m-zirconium(IV) oxide, substitutional S on the O site, charge +1, spin 1/2, on the O site with 3 Zr at a mean 2.09 Å, about C1 symmetry, nucleus: Zr with 6 O at 2.06 to 2.27 Å and 1 S at 2.45 Å, 2.45 Å from the atom with the most spin | r²SCAN on HSE06 geometries (remark: this charge is never the stable one; the sign means little, as η is near 1) | CQ(⁹¹Zr) 34.8 MHz
wurtzite aluminium nitride in P63mc, Ga-Zr pair (Ga_{Al}–Zr_{Al}), charge 0, spin 1/2, about Cs symmetry, nucleus: Zr with 5 N at 2.06 to 2.72 Å, part of the defect and with the most spin | DD-PBE0 on HSE06 geometries (remark: not checked against measurements) | CQ(⁹¹Zr) -21.3 MHz
ordered Hf0.5Zr0.5O2 in Pc, Si-Ta pair (Si_{Hf}–Ta_{Hf}), polar orthorhombic phase, Hf and Zr in alternate (001) planes, charge 0, spin 1/2, about C1 symmetry, nucleus: Zr with 7 O at 2.06 to 2.26 Å, 3.35 Å from the atom with the most spin | DD-PBE0 on HSE06 geometries (remark: not checked against measurements; this charge is never the stable one; the sign means little, as η is near 1) | CQ(⁹¹Zr) -19.8 MHz
zircon-type ZrSiO4, Al-vacancy pair (Al_{Si}–V_{O}), charge +2, spin 1/2, about C1 symmetry, nucleus: Zr with 8 O at 2.13 to 2.32 Å, 4.73 Å from the atom with the most spin | HSE06 | CQ(⁹¹Zr) -23.5 MHz | η_EFG 0.16 | spin density integrated over the atom's Voronoi cell 0.001 electrons | atomic d spin population ρd (PAW sphere) 0.001 electrons